r2SCAN+rVV10//rev-vdW-DF2 run on reaction C2H6* → 2 CH3* on Mo/N-terminated β-Mo2N(001) (remark: the same calculation in rev-vdW-DF2 missed its lab check) finished: reaction barrier measured from the adsorbed reactant = 2.44 eV, transition-state level on the energy profile, with the gas-phase reactant as zero = 2.01 eV
RPBE//rev-vdW-DF2 run on the reaction CCH2CHCCCH2CHC* → CCHCH2CCCHCHC* + H* on Ir(111) finished: reaction barrier measured from the adsorbed reactant = 0.92 eV
r2SCAN+rVV10//rev-vdW-DF2 run on CH₃CH* → CH₂CH* + H* on the N-terminated ε-TaN(101̄1) surface (remark: the same calculation in rev-vdW-DF2 missed its lab check; the barrier may be too low, as DFT didn't follow the whole path) finished: reaction barrier measured from the adsorbed reactant = 0.56 eV
r2SCAN+rVV10//rev-vdW-DF2 run on the reaction BCl3* → BCl2* + Cl* on Mo(321) (remark: the same calculation in rev-vdW-DF2 missed its lab check; a reactant or product has no intact minimum) finished: reaction barrier measured from the adsorbed reactant = 0.02 eV, transition-state level on the energy profile, with the gas-phase reactant as zero = -2.64 eV
RPBE//rev-vdW-DF2 run on *SiI₂N(CH₃)₂ → *N(CH₃)₂ + *SiI₂ on the Si-terminated (111) facet of C54-TiSi₂ finished: reaction barrier measured from the adsorbed reactant = 0.46 eV
RPBE//rev-vdW-DF2 run on surface reaction CH₃NC(CH₃)NCH₂_ads → CH₃CNCH₃_ads + CH₂N_ads at the Al-terminated (001) surface of θ-CuAl₂ finished: reaction barrier measured from the adsorbed reactant = 1.04 eV, transition-state level on the energy profile, with the gas-phase reactant as zero = -1.25 eV
rev-vdW-DF2 run on reaction AlCl* → Al* + Cl* on the Al/Sc-terminated Al₃Sc(111) surface (remark: this method missed its lab check) finished: reaction barrier measured from the adsorbed reactant = 0.23 eV, transition-state level on the energy profile, with the gas-phase reactant as zero = -1.78 eV
optB88-vdW//rev-vdW-DF2 run on splitting of Ti(CH₃)(NH)Cl₃* into Ti(NH)Cl₃* + CH₃* on the mixed nitrogen/titanium-terminated TiN(100) surface (remark: the same calculation in rev-vdW-DF2 missed its lab check) finished: reaction barrier measured from the adsorbed reactant = 0.97 eV
rev-vdW-DF2 run on splitting of an AlF adsorbate into aluminum and fluorine adatoms on the Al₃Ta(110) face terminated by its aluminum layer (remark: this method missed its lab check) finished: reaction barrier measured from the adsorbed reactant = 0.05 eV, transition-state level on the energy profile, with the gas-phase reactant as zero = -1.22 eV
r2SCAN+rVV10//rev-vdW-DF2 run on formation of cyclo[CCCH₂CHCHCHCH₂CH]* and H* from cyclo[CCHCH₂CHCHCHCH₂CH]* on the Rh(111) facet (remark: the same calculation in rev-vdW-DF2 missed its lab check; the slab's lower magnetic state isn't used) finished: reaction barrier measured from the adsorbed reactant = 0.46 eV
optB88-vdW//rev-vdW-DF2 run on hydrogen loss from EtCp on Ru(101̄5) (EtCp_ad → cyclo[C(CH₂CH₃)CCHCHCH]_ad + H_ad) (remark: the same calculation in rev-vdW-DF2 missed its lab check) finished: reaction barrier measured from the adsorbed reactant = 0.64 eV
r2SCAN+rVV10//rev-vdW-DF2 run on the reaction CHC* → C2* + H* on Si-terminated Mo5Si3(110) (remark: the same calculation in rev-vdW-DF2 missed its lab check; the barrier may be far too high, as the path may not begin at the reactant's lowest pose) finished: reaction barrier measured from the adsorbed reactant = 1.80 eV
RPBE//rev-vdW-DF2 run on the reaction SiHCH3* → CH3* + SiH* on Ni/Si-terminated NiSi(111) finished: reaction barrier measured from the adsorbed reactant = 1.14 eV
r2SCAN+rVV10//rev-vdW-DF2 run on the reaction cyclo[CH(SiI2)CHCHCHCH]* → (Cp)* + SiI2* on Si-terminated tetragonal MoSi2(112) (remark: the same calculation in rev-vdW-DF2 missed its lab check; the surface itself rearranges) finished: reaction barrier measured from the adsorbed reactant = 1.28 eV
rev-vdW-DF2 run on SiCl₃CH₃* → CH₃* + SiCl₃* on the Si-terminated HfSi(210) surface (b < c < a) (remark: this method missed its lab check; only an estimate, as no saddle converged) finished: reaction barrier measured from the adsorbed reactant = 0.80 eV, transition-state level on the energy profile, with the gas-phase reactant as zero = 0.09 eV
rev-vdW-DF2 run on reaction Pt(MeCp)(CH3)2* → Pt(CH3)2* + (MeCp)* on Pt(111) (remark: this method missed its lab check) finished: reaction barrier measured from the adsorbed reactant = 0.35 eV
RPBE//rev-vdW-DF2 run on reaction Cu(hfac)(vtms)* → Cu(vtms)* + hfac* on Cu(111), hfac: hexafluoroacetylacetonate, vtms: vinyltrimethylsilane, SiC5H12 (remark: the reactant is unbound in this method, so this means little; the top lies below the separated reactants or products) finished: reaction barrier measured from the adsorbed reactant = 0.02 eV
rev-vdW-DF2 run on the reaction cyclo[C(CHC)CHCHCHCH]* → CHCHCHCHCCHC* on Ni(111) (remark: this method missed its lab check) finished: reaction barrier measured from the adsorbed reactant = 0.86 eV
r2SCAN+rVV10//rev-vdW-DF2 run on the reaction chain-C6* → 2 CCC* on Si-terminated CoSi2(111), chain-C6: a chain of bare carbon atoms (remark: the same calculation in rev-vdW-DF2 missed its lab check; the surface itself rearranges; a much lower path may exist) finished: reaction barrier measured from the adsorbed reactant = 2.23 eV
RPBE//rev-vdW-DF2 run on the reaction Al(CH3CH(CH2)CH3)2(dmap)* → Al(CH3CH(CH2)CH3)2* + dmap* on Al/Ni-terminated NiAl(110), dmap: 1-dimethylamino-2-propoxide (remark: only an estimate, as no saddle converged; the reactant is unbound in this method, so this means little) finished: reaction barrier measured from the adsorbed reactant = 0.77 eV
r2SCAN+rVV10//rev-vdW-DF2 run on reaction RuCp2* → Ru(cyclo[CCHCHCHCH])(Cp)* + H* on Al-terminated RuAl(100) precovered with 5.0 C2H5 per nm², periodic surface cell of 1.61 square nanometres (remark: the same calculation in rev-vdW-DF2 missed its lab check on clean surfaces' barriers) finished: reaction barrier measured from the adsorbed reactant = 1.97 eV, transition-state level on the energy profile, with the gas-phase reactant as zero = 1.43 eV, transition-state destabilization relative to the clean surface, both energies referenced to the gas (positive = less stable) = 1.02 eV
RPBE//rev-vdW-DF2 run on decomposition of adsorbed SiI₂N(C(CH₃)(NCH₃))(CH₃) to adsorbed N,N'-dimethylacetamidinate and adsorbed SiI₂ over Si-terminated NiSi₂(111), Me-amd: N,N'-dimethylacetamidinate (remark: a reactant or product has no intact minimum) finished: reaction barrier measured from the adsorbed reactant = 0.60 eV
RPBE//rev-vdW-DF2 run on CH₃N* → CH₃* + N* on Si/Ti-terminated Ti₅Si₃(0001) (remark: the program warned about an electronic state) finished: reaction barrier measured from the adsorbed reactant = 1.38 eV
optB88-vdW//rev-vdW-DF2 run on CCHC* → CCC* + H* on Si-terminated TiSi(210) (b < c < a) (remark: the same calculation in rev-vdW-DF2 missed its lab check) finished: reaction barrier measured from the adsorbed reactant = 1.61 eV
r2SCAN+rVV10//rev-vdW-DF2 run on COOH* → CO* + OH* on Si-terminated PtSi(011) (lattice parameters b < a < c) (remark: the same calculation in rev-vdW-DF2 missed its lab check) finished: reaction barrier measured from the adsorbed reactant = 0.66 eV
RPBE//rev-vdW-DF2 run on reaction Ti(CH3)2(Cp)* → Ti(CH3)(Cp)* + CH3* on Al-terminated Al3Ti(110) finished: reaction barrier measured from the adsorbed reactant = 0.06 eV
rev-vdW-DF2 run on RhCl(CO)* → Rh(CO)* + Cl* on Al/Rh-terminated RhAl(110) (remark: this method missed its lab check) finished: reaction barrier measured from the adsorbed reactant = 0.57 eV
optB88-vdW//rev-vdW-DF2 run on HF* → F* + H* on Ru/Si-terminated CsCl-type RuSi(110) (remark: the same calculation in rev-vdW-DF2 missed its lab check) finished: reaction barrier measured from the adsorbed reactant = 0.56 eV, transition-state level on the energy profile, with the gas-phase reactant as zero = 0.35 eV
r2SCAN+rVV10//rev-vdW-DF2 run on reaction NO* → N* + O* on Sc/Si-terminated ScSi(010) (axes c < a < b) (remark: the same calculation in rev-vdW-DF2 missed its lab check) finished: reaction barrier measured from the adsorbed reactant = 0.01 eV
optB88-vdW//rev-vdW-DF2 run on CH₃CH(CH₂)CH₃* ⟶ CH₃C(CH₂)CH₃* + H* at the Al-terminated (110) facet of γ-phase TiAl (remark: the same calculation in rev-vdW-DF2 missed its lab check) finished: reaction barrier measured from the adsorbed reactant = 0.94 eV
optB88-vdW//rev-vdW-DF2 run on elementary step CH₂N* → HCN* + H* on the Ni-terminated (100) surface of δ-Ni₂Si (axes b < a < c) (remark: the same calculation in rev-vdW-DF2 missed its lab check) finished: reaction barrier measured from the adsorbed reactant = 0.84 eV
RPBE//rev-vdW-DF2 run on the reaction TaF5* → TaF4* + F* on Si-terminated TaSi2(10-12) (remark: the barrier may be too low, as DFT didn't follow the whole path) finished: reaction barrier measured from the adsorbed reactant = 0.64 eV, transition-state level on the energy profile, with the gas-phase reactant as zero = 0.70 eV